formula & space group & system & method & remark & result \\
\hline
short-circuited metal-insulator-metal stack (metal: Ag(001), insulator: wurtzite AlN(0001)) & - & 8 cation layers thick, fcc Ag strained to match the film, abrupt interfaces, single domain & r²SCAN+rVV10 & not checked against measurements; the electrode is strained by up to 7.0%; an electrode reconstructed & zero-field P$_z$ of the mid-film structure (layered hexagonal reference) 130.8 μC/cm²; D at the film center 127.2 μC/cm²; out-of-plane strain ε$_{zz}$ in the middle of the film (vs. bulk at the same in-plane lattice constants) -0.4 % \\
NiSi$_2$ (nickel disilicide) & Fm-3m & tin diffusion by exchange with a vacancy, on the Si sublattice, in a pair with one Si vacancy & r2SCAN meta-GGA & not checked against measurements & solute–vacancy binding enthalpy at 0 K (positive when the pair is bound) 0.49 eV \\
CoSi2 & Fm-3m & fluorite-type structure, in shear on (110) along [1-10], other stresses relaxed & r2SCAN meta-GGA & - & energy increase ΔE relative to the unsheared crystal at 1.4% shear strain 0.4 meV atom⁻¹; energy increase ΔE relative to the unsheared crystal at 3.5% shear strain 2.4 meV atom⁻¹; energy increase ΔE relative to the unsheared crystal at 7% shear strain 9.8 meV atom⁻¹; energy increase ΔE relative to the unsheared crystal at 10.5% shear strain 22.3 meV atom⁻¹; energy increase ΔE relative to the unsheared crystal at 14% shear strain 39.7 meV atom⁻¹; energy increase ΔE relative to the unsheared crystal at 17.5% shear strain 61.8 meV atom⁻¹ \\
HfO$_2$:La (6.25 cat%) in the monoclinic P21/c phase with compensating V_O on 1.56% of sites & - & lattice-matched to the polar phase's (111) plane under +2% biaxial strain, own minimum-energy orientation, cation disorder from a single Hf$_{30}$La$_2$O$_{63}$ SQS & DFT (PBEsol) & not checked against measurements & energy relative to the polar orthorhombic Pca2_1 film -9.7 meV per formula unit \\
hydroxylated MgO(111), with 13.1 bridging OH per nm² & - & surface O atom (bonded to W of the adsorbate; accepting an H bond from O; 2.6 Å above the adsorbate-free surface's top heavy atom) beside reacted WF6 (split into F5OW (with O from the slab, with no bond to the surface) and F (on Mg)), coverage 1.09 per nm² & r²SCAN on r²SCAN+rVV10 geometries & other products may be lower & Bader atomic charge q(O) in the electronic ground state -0.93 e; net Bader charge of the core-ionized oxygen atom, core-hole charge included -0.58 e \\
diamond cubic Si & Fd-3m & Ag on Si's site next to interstitial H, in its lowest form at each charge & HSE06 hybrid DFT & the spin is unsure & relaxation volume in charge state 0 14.2 Å3; formation energy sensitivity to equibiaxial tensile strain in the (001) plane for the defect with charge 0, ∂E$_{form}$/∂ε -109 meV/%; rate of change of the formation energy with uniaxial-stress tensile strain along [110], q = 0, lowest value over orientations -71 meV/%; strain sensitivity of the defect formation energy under [110] uniaxial tensile stress, signed maximum over orientations (q = 0) -31 meV/% \\
SiH$_3$CH$_3$* → CH$_3$* + SiH$_3$* on silicon-terminated tetragonal WSi$_2$(112) with 4.0 preadsorbed N(CH$_3$)$_2$/nm² & - & supercell area of 1.24 nm² & rev-vdW-DF2 & the barrier may be too low, as DFT didn't follow the whole path & d(C–Si) at the transition state for the bond being cleaved 2.58 Å; absolute value of the transition-state imaginary frequency, frozen slab 487 cm^-1; q$_{Bader}$(ads) at the TS -0.34 e; ZPE(TS) − ZPE(reactant state) -0.09 eV \\
aqueous cleavage of the Si-O bond of Si(OH)3-OSO2OH (a cluster model of SiO2 in sulfuric acid) by water (helped by NH3) & - & 3 extra explicit H2O, [etchant] = 1 M, associative pathway & PBE0-D3(BJ)/SMD//B3LYP-D4 & this method missed its lab check; the change with temperature is unreliable & log10(k$_{Eyring}$/s⁻¹) per bond at 80 °C with 1 mol/L etchant 7.3 \\